| formula | symmetry | functional | E_surf [J m-2] |
|---|---|---|---|
| Rh3Ir(30-31) | P6_3/mmc, no. 194 | r2SCAN | 2.4 |
| Ag2ZnSnS4(110) | I-42m, no. 121 | r2SCAN | 0.5 |